Computed values

| Crystal | System | Theory | Remark | Change in standard Gibbs free energy at 25 °C [kJ mol⁻¹] |
|---|---|---|---|---|
| aqueous conversion of [WO2(C4H3O5)(OH)]²⁻ (distorted octahedral, singlet, ligand bound by 1 alcohol O and 2 carboxyl O) to [WO2(C4H3O5)(OH)(H2O)]²⁻ (octahedral, singlet, ligand bound by 1 alcohol O and 1 carboxyl O) | balanced by liquid water; ligand, in any protonation state: L-malate | LC-ωPBE-D3(BJ)/SMD//B3LYP-D4 with no outer waters | not checked against measurements | 23.4 |
| the aqueous conversion of [Ni(C3H4N2)2(OH)(H2O)3]⁺ (octahedral, triplet, ligand bound by 2 ring N, protonated at ring N ×2) to [Ni(C3H3N2)(C3H4N2)(H2O)4]⁺ (octahedral, triplet, ligand bound by 2 ring N, protonated at ring N) | balanced by liquid water; ligand, in any protonation state: pyrazole | LC-ωPBE-D3(BJ)/SMD//B3LYP-D4 with no outer waters | not checked against measurements | -0.6 |
| aqueous conversion of [TiCl(OH)3(H2O)2]⁻ (distorted octahedral, doublet) to [TiCl(OH)3(H2O)]⁻ (trigonal bipyramidal, doublet) | water gained or lost referenced to the liquid | PBE0-D3(BJ)/SMD//B3LYP-D4 with no outer waters | not checked against measurements | -14.6 |
| aqueous conversion of [Fe(CH2N5)(OH)(H2O)4] (octahedral, quintet, ligand bound by 1 ring N) to [Fe(CH2N5)(OH)(H2O)2] (tetrahedral, quintet, ligand bound by 1 ring N) | balanced by liquid water; ligand, in any protonation state: 5-aminotetrazolate | ωB97M-V/SMD//B3LYP-D4 with no outer waters | not checked against measurements | 6.4 |
| aqueous conversion of [Ce(H3SiO4)(OH)(H2O)6]²⁺ (square antiprismatic, singlet, ligand bound by 1 O, protonated at O ×3) to [Ce(H3SiO4)(OH)(H2O)4]²⁺ (octahedral, singlet, ligand bound by 1 O, protonated at O ×3) | balanced by liquid water; ligand, in any protonation state: silicate | r2SCAN-D4/SMD//B3LYP-D4 with no outer waters | not checked against measurements | 17.2 |
| aqueous conversion of [Sn(CH2N5)(OH)(H2O)2] (distorted seesaw, singlet, ligand bound by 1 ring N) to [Sn(CH2N5)(OH)(H2O)] (trigonal pyramidal, singlet, ligand bound by 1 ring N) | balanced by liquid water; ligand, in any protonation state: 5-aminotetrazolate | r2SCAN-D4/SMD//B3LYP-D4 with no outer waters | not checked against measurements | -3.9 |
| aqueous conversion of [Sn(C2H8N2)(C2H9N2)(OH)]²⁺ (distorted seesaw, singlet, ligand bound by 3 amine N, protonated at amine N) to [Sn(C2H8N2)2]²⁺ (seesaw, singlet, ligand bound by 4 amine N) | balanced by liquid water; ligand, in any protonation state: ethylenediamine | r2SCAN-D4/SMD//B3LYP-D4 with no outer waters | not checked against measurements | -11.3 |
| the aqueous conversion of [Co(C7H4O3)(H2O)4] (octahedral, quartet, ligand bound by 1 carboxyl O and 1 phenolic O) to [Co(C7H4O3)(H2O)5] (octahedral, quartet, ligand bound by 1 carboxyl O) | balanced by liquid water; ligand, in any protonation state: salicylate | LC-ωPBE-D3(BJ)/SMD//B3LYP-D4 with no outer waters | not checked against measurements | 38.6 |
| aqueous conversion of [Au(C2H4NO2)2]⁺ (square planar, singlet, ligand bound by 2 amine N and 2 carboxyl O) to [Au(C2H4NO2)(C2H5NO2)(OH)]⁺ (square planar, singlet, ligand bound by 2 amine N and 1 carboxyl O, protonated at carboxyl O) | balanced by liquid water; ligand, in any protonation state: glycinate | PBE0-D3(BJ)/SMD//B3LYP-D4 with no outer waters | not checked against measurements | 28.9 |
| the aqueous conversion of [Ti(NO3)(H2O)5]²⁺ (pentagonal bipyramidal, doublet, ligand bound by 2 O) to [Ti(NO3)(H2O)6]²⁺ (square antiprismatic, doublet, ligand bound by 2 O) | balanced by liquid water; ligand, in any protonation state: nitrate | r2SCAN-D4/SMD//B3LYP-D4 with no outer waters | not checked against measurements | 21.2 |
| aqueous conversion of [Zn(C5H10NO2S)(H2O)3]⁺ (octahedral, singlet, ligand bound by 1 amine N, 1 carboxyl O and 1 thioether S) to [Zn(C5H10NO2S)(H2O)2]⁺ (square pyramidal, singlet, ligand bound by 1 amine N, 1 carboxyl O and 1 thioether S) | balanced by liquid water; ligand, in any protonation state: L-methioninate | ωB97M-V/SMD//B3LYP-D4 with no outer waters | not checked against measurements | 5.3 |
| aqueous conversion of [Sc(C3H3O4)(H2O)5]²⁺ (pentagonal bipyramidal, singlet, ligand bound by 2 carboxyl O, protonated at carboxyl O) to [Sc(C3H3O4)(H2O)4]²⁺ (octahedral, singlet, ligand bound by 2 carboxyl O, protonated at carboxyl O) | balanced by liquid water; ligand, in any protonation state: malonate | ωB97M-V/SMD//B3LYP-D4 with no outer waters | not checked against measurements | 8.9 |